Calculated properties

Task: estimate the HSE06 result for Hf₂N₂Se(100) (Immm) (film thickness 3.6 Å).
Answer: theoretical lowest direct band-gap energy E_dir 2.326 eV